Calculated properties

Task: estimate the r2SCAN result for the point defect O(i)^{0} in GeO8Ti3 (P-4m2, tetragonal) (pure-element reservoirs, 48-atom supercell).
Answer: formation enthalpy 1.30 eV

Q: What does HSE06 give for the point defect Si(Al) in AlPd2Y (P63/mmc, hexagonal) (site fraction 1/8)?
A: The density of states within about 0.4 eV of the Fermi energy is 0.454 states/eV per atom.

Q: What does PBEsol give for the (001) surface of Cr2Ta2C3 (C2/m) (9.7 Å film)?
A: The mean distance to the closest neighbouring atom is 1.972 Å, the extent of the slab's atomic coordinates along the surface normal is 7.924 Å and the shortest interatomic distance is 1.848 Å.

Task: estimate the HSEsol result for F3Tl(100) surface (Pnma, orthorhombic) (8.8 Å thin film).
Answer: computed minimum direct band gap 2.767 eV

Task: estimate the PBEsol result for the point defect V(Au)^{0} (site 1 of 4) in AuInSn (Cm, monoclinic) (pure-element reservoirs, 36-atom supercell).
Answer: formation enthalpy 1.10 eV

Task: estimate the r2SCAN result for the point defect V(W)^{0} (site 1 of 2) in Mo4TaW3 (Pmmm, orthorhombic) (32-atom simulation cell).
Answer: density of states within about 0.4 eV of the Fermi energy 0.553 states/eV per atom

Task: estimate the MVS result for the point defect La(U) in ClNU (P4/nmm, tetragonal) (site fraction 1/8).
Answer: total magnetic moment per cell 13 μB and maximum site-projected spin moment 1.997 μB

Task: estimate the r2SCAN result for AsLa2Se(001) surface (I41/amd, tetragonal) (9.1 Å thin film).
Answer: mean distance to the closest neighbouring atom 3.013 Å, extent of the slab's atomic coordinates along the surface normal 6.298 Å and shortest interatomic distance 2.945 Å